First-principles data

r²SCAN+U run on La2MnPdO6 (P2_1/c) finished: computed min. direct gap = 0.88 eV
HSE06 run on potassium dicyanamide (KC2N3) (P1) finished: computed min. direct gap = 4.05 eV